| compound | method | result |
|---|---|---|
| PtTe2(0001)/TiO2(101) (I4_1/amd) | r²SCAN+rVV10 | shortest distance across 3.01 Å; interface dipole -0.71 eV |
| Cu3Al(001)/B(10-11) | r²SCAN+rVV10 | shortest distance across 2.07 Å; interface dipole 0.22 eV |
| Fd-3m Bi2Ir2O7(100) on R-3c Cr2O3(01-12) | r²SCAN+rVV10 | shortest distance across 1.92 Å; interface dipole 0.32 eV |
| Im-3m Ta(111) on P63/m Ca5P3O12F(0001) | r²SCAN+rVV10 | shortest distance across 2.10 Å; interface dipole 1.65 eV |
| Ni2In3(0001)/rhombohedral LaAlO3(01-12) | r²SCAN+rVV10 | shortest distance across 2.06 Å |
| BaMoO3(110)/CdTe(110) | r²SCAN+rVV10 | shortest distance across 2.18 Å; interface dipole -0.40 eV |
| V3B4(110)/BaNiF6(11-20) | r²SCAN+rVV10 | shortest distance across 1.45 Å; interface dipole -2.23 eV |
| Ra(100)/AlGaAs2(001) [zincblende (100)] | r²SCAN+rVV10 | shortest distance across 3.08 Å; interface dipole -2.16 eV |
| Fm-3m DyH2(111) on Pa-3 ZnSe2(100) | r²SCAN+rVV10 | shortest distance across 2.68 Å; interface dipole -1.47 eV |
| Ba4Sb2O(001)/NdAlO3(01-12) | r²SCAN+rVV10 | shortest distance across 2.38 Å |
| TiRu(110)/CuAlTe2(110) | r²SCAN+rVV10 | shortest distance across 2.37 Å; interface dipole 0.38 eV |
| Hf3Te2(001)/HfO2(010) (Pbca) | r²SCAN+rVV10 | shortest distance across 3.07 Å; interface dipole -0.96 eV |